First-principles data

According to GGA-PBEsol, an ultrathin sheet of BiAsSe₂Te (with the lattice vectors of BiSbSe₂Te) has a valence band maximum below the vacuum level of 5.79 eV. According to HSE06@PBE, a sheet of BiSb3Te6 has a valence band maximum below the vacuum level of 5.06 eV. According to r²SCAN+SOC, an ultrathin sheet of GaInS₂ (with the lattice vectors of InGaSe₂) (remark: doubtful) has a valence band maximum below the vacuum level of 6.26 eV. According to HSE, an ultrathin sheet of Sc₂SnSe₂Te₂ (remark: doubtful) has a valence band maximum below the vacuum level of 4.98 eV. At the PBE0@PBE level, an ultrathin sheet of MoSSe (-2% in-plane biaxial strain) (remark: doubtful) shows a valence band maximum below the vacuum level of 5.68 eV. According to GGA-PBE, a sheet of SnO has a valence band maximum below the vacuum level of 5.36 eV. According to HSE06@PBE, a sheet of TaNbSe2S2I4 has a valence band maximum below the vacuum level of 5.37 eV. According to GGA-PBEsol, an ultrathin sheet of GeCrTe₃ has a valence band maximum below the vacuum level of 4.87 eV.